Calculations on BiZr₃F₁₅ (P1̄) with r2SCAN shifted to the HSE06 gap with spin–orbit coupling yield a long-wavelength refractive index of 1.62, a high-frequency relative permittivity of 2.64, a 589 nm refractive index of 1.64, a Δn(λ → ∞) of 0.022, a birefringence (λ = 589 nm) of 0.023 and a Vd of 53. With r2SCAN, we obtain for TaFe4Ni (F-43m) a magnetic moment of 1.51 μ_B/atom. With r2SCAN, we obtain for Ni₄Ir₂GaSi (P4̄m2) a DOS(EF) of 0.88 per eV per atom. With r2SCAN, we obtain for WMo₅Rh₆ (Cmmm) a calculated VBM–CBM gap of 0.00 eV. With r2SCAN, we obtain for Sc₅Ru₄Sn (P4/mmm) an avg. Bader vol. (Sc) of 10.5 Å^3, an avg. Bader vol. (Ru) of 23.5 Å^3 and an avg. Bader vol. (Sn) of 28.7 Å^3. Calculations on BaAg₂SnSeS₃ (P1) with r2SCAN+rVV10 yield a bulk/shear modulus ratio of 2.43, a longitudinal sound velocity of 3.46 km s⁻¹, a S-wave velocity VS of 1.78 km s⁻¹, a Debye sound velocity vD of 2.00 km s⁻¹, a ΘD of 202 K and a minimum phonon thermal conductivity of 0.45 W/m·K. With r2SCAN, we obtain for Gd₂Nb₃Ge₄ (Pnma) a magnetic moment of 0.00 μ_B/atom. Calculations on Sr₂PuHfO₆ (C2/m) with r2SCAN shifted to the HSE06 gap yield a long-wavelength refractive index of 1.95, a high-frequency relative permittivity of 3.80, a 589 nm refractive index of 1.98, a Δn(λ → ∞) of 0.045, a birefringence (λ = 589 nm) of 0.053 and a Vd of 36. Calculations on Hf₂ZrZn₆ (P6/mmm) with r2SCAN yield a magnitude of e²qQ/h at the Zr site of 50.9 MHz, a Zr NQR frequency ν_NQR (highest line) of 15.3 MHz, a main component Vzz of the EFG tensor at Zn of 5.30 ×10²¹ V/m², a (Vxx − Vyy)/Vzz at the Zn site of 0.06, a magnitude of e²qQ/h at the Zn site of 15.6 MHz and a Zn NQR frequency ν_NQR (highest line) of 4.69 MHz. With r2SCAN, we obtain for K3TlSc2O6 (C2/m) a hole effective mass at 17° from the a axis of 2.5 m_e, a hole effective mass along b of 3.1 m_e and a mh at 17° to the (001) plane normal of 12 m_e. Calculations on Gd3InN (Pm-3m) with r2SCAN yield a main component Vzz of the EFG tensor at Gd of -30.1 ×10²¹ V/m², a (Vxx − Vyy)/Vzz at the Gd site of 0.00, a magnitude of e²qQ/h at the Gd site of 923 MHz, a Gd NQR frequency ν_NQR (highest line) of 462 MHz, a main component Vzz of the EFG tensor at In of 0.00 ×10²¹ V/m² and a main component Vzz of the EFG tensor at N of 0.00 ×10²¹ V/m². With r2SCAN+rVV10, we obtain for Ba₂AgGaN (P2₁/m) an ε2^inter(3 eV) of 7.6 and an ε2^inter(5 eV) of 4.3. Calculations on CuNi₉O₁₀ (P1̄) with r2SCAN+U yield an elastic tensor component C44 of 91.4 GPa, an elastic tensor component C55 of 93.8 GPa, an elastic tensor component C66 of 110 GPa, an elastic tensor component C14 of -9.0 GPa, an elastic tensor component C15 of 4.2 GPa and an elastic tensor component C16 of -25.6 GPa. With r2SCAN+U, we obtain for Suzuki-type Li₆VCl₈ a TMF of 1.3 K, a ΘCW of -3.9 K, a magnon band width of 0.45 meV and a spin-wave velocity along the fastest direction of 0.35 km s⁻¹. Calculations on Pb₄AtBr₇ (P3m1) with r2SCAN+rVV10 yield an average Pb Bader charge of 1.15 e, an average At Bader charge of -0.41 e and an average Br Bader charge of -0.60 e. Calculations on K₄Mn₂O₇ (C2/m) with r2SCAN+U yield a volume of 16.8 Å^3/atom.